Calculated properties

crystal  space group  functional  remark  ΔH_mix relative to Ca3La2 (R-3m) and Mg3La2 (R-3m) [meV atom⁻¹]
Ca3Mg3La4  P2/m  PET-MAD-S 1.6 (machine-learned potential)  doubtful: the cell and its end members may not have kept one structure  -77.88